First-principles data

r2SCAN+rVV10 predicts that the reaction SiH2I2 → SiH2I* + I* (opening one of the surface's Si-Si bonds) on Si(100)-(2×1):H with one H per dimer atom (1.18 nm² surface unit cell) has a Si-Si distance at the transition state (a bond that the reaction forms) of 3.08 Å, a I-Si distance at the transition state (a bond that the reaction forms) of 2.71 Å, a Si-I distance at the transition state (a bond that the reaction breaks) of 3.28 Å, a Si-Si distance at the transition state (a bond that the reaction breaks) of 2.61 Å and a lower bound on the transition state's imaginary frequency of 36 cm-1. r2SCAN+rVV10 gives the reaction SiH4(g) → SiH3* + H* (dissociative adsorption) at the two atoms of one dimer (bare Si and bare Si) on clean Si(001)-2×1 with a single Sb atom immediately beneath the site (surface cell area 2.36 nm²) (remark: its electronic state is in doubt) a Si-Si distance at the transition state (a bond that the reaction forms) of 2.74 Å, a H-Si distance at the transition state (a bond that the reaction forms) of 1.59 Å, a Si-H distance at the transition state (a bond that the reaction breaks) of 1.77 Å and a lower bound on the transition state's imaginary frequency of 209 cm-1. r2SCAN+rVV10 predicts that the reaction SiCl2(g) + H* → SiHCl2* (insertion in a surface bond) at a surface Si atom on H-covered (0001) surface of 4H-SiC (surface cell area 0.98 nm²) has a Si-Si distance at the transition state (a bond that the reaction forms) of 2.52 Å, a Si-H distance at the transition state (a bond that the reaction forms) of 1.72 Å, a Si-H distance at the transition state (a bond that the reaction breaks) of 1.71 Å and a lower bound on the transition state's imaginary frequency of 210 cm-1. r2SCAN+rVV10 gives the reaction SiHCl3(g) → SiHCl2* + Cl* (dissociative adsorption) at the two atoms of one dimer (bare Si and bare Si) on Si(001) 2×1 surface, H-terminated away from the reaction site, with one As atom in the nearest top-layer site of the same kind not bonded to the reaction site (no H on As, 2.36 nm² surface cell) a Si-Si distance at the transition state (a bond that the reaction forms) of 3.08 Å, a Cl-Si distance at the transition state (a bond that the reaction forms) of 2.40 Å, a Si-Cl distance at the transition state (a bond that the reaction breaks) of 2.17 Å and a lower bound on the transition state's imaginary frequency of 100 cm-1. r2SCAN+rVV10 gives the reaction Si2H6(g) → Si2H5* + H* (dissociative adsorption) at the two atoms of one dimer (bare Si and bare Si) on clean silicon (001) 2×1 surface with one phosphorus atom in the nearest like top-layer site not bonded to the site (surface cell area 2.36 nm²) a Si-Si distance at the transition state (a bond that the reaction forms) of 2.95 Å, a H-Si distance at the transition state (a bond that the reaction forms) of 1.62 Å, a Si-H distance at the transition state (a bond that the reaction breaks) of 1.69 Å and a lower bound on the transition state's imaginary frequency of 142 cm-1. r2SCAN+rVV10 gives the reaction SiH3CH3(g) → SiH2CH3* + H* (dissociative adsorption) at the two atoms of one dimer (bare Si and bare Si) on adsorbate-free Si0.25Ge0.75(001)-(2×1) with its in-plane lattice constrained to that of Si (−3.0%) (surface cell area 2.36 nm²) (remark: one random arrangement of the alloy) a Si-Si distance at the transition state (a bond that the reaction forms) of 2.76 Å, a H-Si distance at the transition state (a bond that the reaction forms) of 1.59 Å, a Si-H distance at the transition state (a bond that the reaction breaks) of 1.76 Å and a lower bound on the transition state's imaginary frequency of 158 cm-1. r2SCAN+rVV10 gives the reaction Si2H6(g) → Si2H5* + H* (dissociative adsorption) at the two atoms of one dimer (bare Si and bare Si) on clean Si0.75Ge0.25(001)-(2×1) surface (surface cell area 2.41 nm²) (remark: one random arrangement of the alloy) a Si-Si distance at the transition state (a bond that the reaction forms) of 2.91 Å, a H-Si distance at the transition state (a bond that the reaction forms) of 1.62 Å, a Si-H distance at the transition state (a bond that the reaction breaks) of 1.69 Å and a lower bound on the transition state's imaginary frequency of 137 cm-1. r2SCAN+rVV10 gives the reaction SiHCl3(g) → SiHCl2* + Cl* (dissociative adsorption) at the two atoms of one dimer (bare Si and bare Si) on Si0.5Ge0.5(001)-(2×1) with H background coverage around the reaction site (surface cell area 2.46 nm²) (remark: one random arrangement of the alloy) a Si-Si distance at the transition state (a bond that the reaction forms) of 3.09 Å, a Cl-Si distance at the transition state (a bond that the reaction forms) of 2.43 Å, a Si-Cl distance at the transition state (a bond that the reaction breaks) of 2.16 Å and a lower bound on the transition state's imaginary frequency of 102 cm-1.